Computed values

[r2SCAN] In2GaPAs2 (Pm, #6): median of the energy distribution of optical transitions = 4.008 eV
[rev-vdW-DF2] Te2O3F2 (P-1, #2), ε_[100] = +3.6%, uniaxial: median of the energy distribution of optical transitions = 6.323 eV, strain energy = 1.398 meV/atom, σ (uniaxial, tension positive) = 1.096 GPa